At the vdW-DF2 level, GaAlBAs2P in C2 shows a mean electron mass of 0.37 m_e.
According to DFT-PBEsol, MgBeSi$_2$As$_2$P$_2$ in C2 has a mean electron mass of 0.42 m_e.
According to rVV10, an ultrathin sheet of WSSe in Pnma (1 monolayer) has a mean electron mass of 0.34 m_e.
According to MS1, InAl$_4$AsSb$_4$ in R3m has a mean electron mass of 0.11 m_e.
At the PBEsol+D3 level, an ultrathin sheet of SiSbSe$_3$ in R$\bar{3}$ (1 monolayer) shows a mean electron mass of 0.15 m_e.
At the mTASK level, an ultrathin sheet of ordered MoS$_{0.5}$Te$_{1.5}$ in Pmn2$_1$ (1 monolayer) shows a mean electron mass of 0.54 m_e.
At the DFT-PBEsol level, Rb$_6$BiAsS$_8$ in P$\bar{4}$3m shows a mean electron mass of 0.69 m_e.
According to DFT (r2SCAN), Cd2Mg5ZnTe8 in Amm2 has a mean electron mass of 0.17 m_e.
According to mBEEF, Rb$_2$CaZn$_2$S$_4$ in C2/m has a mean electron mass of 0.34 m_e.
According to PBEsol+D3(BJ), an ultrathin sheet of zinc telluride in R$\bar{3}$m (2-layer slab) has a mean electron mass of 0.09 m_e.
At the TASK level, a sheet of HfSeH2 in R-3m (1 layer) shows a mean electron mass of 1.05 m_e.
At the DFT (r2SCAN) level, ordered AlP$_{0.5}$Sb$_{0.5}$ in Fdd2 (remark: doubtful) shows a mean electron mass of 0.33 m_e.
At the DFT (r2SCAN) level, KTlCu$_2$Cl$_4$ in I222 (remark: doubtful) shows a mean electron mass of 4.50 m_e.
At the DFT (r2SCAN) level, ordered In0.2Ga0.2Al0.6Sb in Cm, #8 shows a mean electron mass of 0.16 m_e.
According to DFT-PBEsol, Ba2Au4SiGeS4Se4 in P2 has a mean electron mass of 0.33 m_e.
At the hybrid DFT (HSE06) level, Ba2CaPbSe4 in P2/m (remark: doubtful) shows a mean electron mass of 0.44 m_e.
According to HSE12s, Fr$_2$SnI$_4$ in I4/mmm has a mean electron mass of 0.18 m_e.
According to DFT (r2SCAN), MgCd4BeS3Te3 in Cm has a mean electron mass of 0.17 m_e.
At the TASK level, CaLaAgTe3 in P21/m shows a mean electron mass of 0.43 m_e.
At the DFT (r2SCAN) level, SrZnO2 in R-3m shows a mean electron mass of 0.54 m_e.
According to r²SCAN+D3(BJ), an ultrathin sheet of WSTe in Pm (1 monolayer) has a mean electron mass of 0.38 m_e.
According to SCAN+rVV10, V$_2$Ti$_2$O$_7$ in P$\bar{1}$ has a mean electron mass of 2.58 m_e.
At the MS1 level, K2SCl4Br2 in I4/m shows a mean electron mass of 0.64 m_e.
At the TASK level, Ag$_2$CdSiSeTe$_3$ in Cm shows a mean electron mass of 0.15 m_e.
According to DFT (r2SCAN), Cs2K2Mg4Sb3As in I4mm has a mean electron mass of 0.19 m_e.
At the DFT (LDA) level, ordered HgSe$_{0.5}$S$_{0.5}$ in P2$_1$/m shows a mean electron mass of 0.34 m_e.
At the HSE03 level, CaAl$_2$Te$_4$ in P4/nbm shows a mean electron mass of 0.25 m_e.
At the mBJ level, Zn$_3$Cd$_5$SeTe$_7$ in Pmm2 shows a mean electron mass of 0.15 m_e.
At the DFT (r2SCAN) level, Li$_3$Al$_2$GaO$_6$ in C2/m shows a mean electron mass of 0.53 m_e.
At the DFT (r2SCAN) level, Cs$_2$Cd$_2$SnTe$_4$ in C2/m shows a mean electron mass of 0.34 m_e.
According to DFT (r2SCAN), zinc-blende beryllium polonide has a mean electron mass of 0.35 m_e.
According to r²SCAN+D3(BJ), a sheet of WMo4S4Se6 in Cm (2 layers) has a mean electron mass of 0.47 m_e.